Calculated properties

We ran PBEsol+D3(BJ) on the (112̄0) CuPt-ordered In₀.₅Ga₀.₅P surface (film 4.0 angstroms in thickness) (remark: doubtful: it includes the strain energy of another functional's geometry) and found that its surface energy is 0.84 J/m².
When Al1 Co1 Ni1 Ru1 (F4̄3m) is calculated with PET-OMat-S (machine-learned potential), the lowest optical phonon at the zone centre (negative if imaginary) is 187.3 cm⁻¹.
We ran PBE on the (110) tetragonal AgGaS₂ surface (film 4.0 angstroms in thickness) (remark: doubtful: it includes the strain energy of another functional's geometry) and found that its surface energy is 0.24 J/m².
We ran PET-OMat-S (machine-learned potential) on the (110) rock-salt ScS surface (Fm3̄m) (film 14.6 angstroms in thickness) and found that its surface energy is 0.95 J/m².
When a neutral Hf vacancy (site 2 of 2) in Hf3ZrSe8 (P-3m1) (36-atom cell) is calculated with PBE (remark: doubtful: the moment doesn't fit the electron count, so bands are partly filled on this k-mesh), the net spin moment of the cell is 2.124 μB and the largest spin moment on one atom is 0.363 μB.
We ran vdW-DF-C09 on Ag1 As1 Au1 K4 Sb1 (Cm) (remark: doubtful) and found that its hole mass (harmonic mean over directions) is 1.765 m_e.
When the (100) ordered PdGe₀.₅Si₀.₅ surface (P2₁) (film 14.8 angstroms in thickness) is calculated with PBEsol, the density of states within about 0.2 eV of the Fermi level is 0.377 states/eV per atom.
We ran PBE on Cd3 S3 Se2 Zn2 (Cm) and found that its calculated widest gap near the Fermi level is 1.257 eV and its calculated gap between filled and empty levels is 1.257 eV.
We ran PBEsol on a neutral Hf interstitial in HfO2 (P42/nmc) (24-atom cell) and found that its calculated widest gap near the Fermi level is 1.766 eV and its calculated gap between filled and empty levels is 1.051 eV. In the lab, undoped HfO2 (phase not stated) shows a band gap of 5.9 eV.
When a neutral silicon self-interstitial in ordered Sn₀.₅Si₀.₅C (P6₃mc) (calculated in a cell of 32 atoms) is calculated with PBE, the calculated gap between filled and empty levels is 0.000 eV.
We ran PBEsol on a neutral germanium vacancy in Ge1 Mg2 O6 Sn1 (R3) (vs. pure elements, 40 atoms/cell) (remark: doubtful: it includes the strain energy of another functional's geometry) and found that its defect formation energy is 11.33 eV.
When a neutral selenium vacancy (site 1 of 2) in ordered WSe₀.₅Te₁.₅ (Pm) (calculated in a cell of 24 atoms) is calculated with r²SCAN+D3(BJ), the mean outward shift of the defect site's first shell of neighbours is -0.049 Å and the largest shift of a host atom is 0.144 Å.
When Cd1 Cl8 Li4 Zn1 (F4̄3m) is calculated with SCAN, the calculated band gap is 4.61 eV.
When Al6 As2 P1 Sb3 (Cm) is calculated with PBE, the volume is 26.2 Å³ per atom.
When Re substituting for Nb in sulvanite Cu3NbSe4 (P-43m) (1 in 4) is calculated with PBEsol+U, the net spin moment of the cell is 1.998 μB and the largest spin moment on one atom is 1.135 μB.
We ran PBE on a (11-20) film of HfAl (about 8 Å thick, with Lu for the outermost Al) (remark: doubtful) and found that its density of states within about 0.2 eV of the Fermi level is 1.020 states/eV per atom.
We ran PET-OMat-S+D3(BJ) (machine-learned potential) on a substitutional sulfur impurity at the phosphorus site (site 1 of 2) in Ga3 P1 Sb2 (P3m1) (1 out of 6) and found that its substitution energy is -0.24 eV.
We ran PW91 on the (001) Si surface (hydrogen-terminated film, 5.4 Å thick) and found that its ionization potential is 5.43 eV.
We ran BLYP on Hf2 N4 Nb1 Ta1 (P3m1) and found that its density of states within about 0.4 eV of the Fermi level is 0.269 states/eV per atom.
We ran MACE-MPA-0 (machine-learned potential) on Co1 Ni3 Pd2 (Amm2) and found that its volume is 12.6 Å³ per atom.
We ran HSE06@PBE on the (110) cubic GaN surface (film 9.5 angstroms in thickness) and found that its calculated smallest direct gap is 2.834 eV. In experiments on bulk GaN (zincblende, F-43m), the band gap is 3.3 eV (0 K).
We ran LDA on the (110) surface of fluorite-type LuH2 (Fm-3m) (8.8 Å film) (remark: doubtful: it includes the strain energy of another functional's geometry) and found that its surface energy is 1.54 J/m².
When the (111) facet of cubic diamond (C) (hydrogen-terminated film, 10.3 Å thick) is calculated with r²SCAN+D4, the electron affinity is 0.45 eV.
We ran PBEsol on the (112̄0) Li2 Nb1 O6 Ta1 surface (R3̄) (film 7.7 angstroms in thickness) and found that its ionization potential is 6.96 eV.